Crystal  Space group  Functional  Bulk modulus [GPa]
Si₄As₂Te₃  P-3  r²SCAN+rVV10  20
ScAuSi  F-43m  DFT (r2SCAN)  117